Within DFT-LDA, CaSn2ZnO4 (P4mm) (at 2 GPa) is found to have a theoretical min. direct gap of 1.796 eV.